Calculated properties

amorphous WO3 with 4.1 OH per nm² (a model of tungsten's native oxide) versus amorphous Si3N4 with 4.3 NH2 and 4.3 NH per nm², initial uptake of bis(acetylacetonato)dioxomolybdenum with no inhibitor, precursor at 10 Pa by transition-state theory on optB88-vdW//r2SCAN+rVV10 (no better than guessing on published processes) (remark: r2SCAN+rVV10 missed its lab check on sticking probabilities; first steps on ideal surfaces, not a film's selectivity; one patch of a glass that a learned potential made; the slab has a lower form; this approach missed its lab check on selectivity; uptake on Si3N4 may be too low; uptake on oxidised W is rough) → log₁₀ of the uptake selectivity ratio, oxidized W over Si₃N₄, at 150 °C 0.0, log₁₀ of the uptake selectivity ratio, oxidized W over Si₃N₄, at 250 °C -0.7